Crystal, Space group, Functional, Result
C4N7PZn4, "P1, No. 1", r²SCAN, hole eff. mass (directional harmonic avg.) 1.772 m0; ZnCN2–ZnCP2 mixing energy (I-42d endmembers as reference) 21.77 meV atom⁻¹
Cr2Mn3Al, P4/mmm, r²SCAN, elastic stiffness constant C33 439.7 GPa; elastic stiffness constant C44 138.7 GPa; Voigt-Reuss-Hill Poisson ratio ν_VRH 0.251; polycrystalline longitudinal sound velocity 7.871 km/s; polycrystalline shear wave velocity 4.541 km/s; Θ_D (elastic) 670.5 K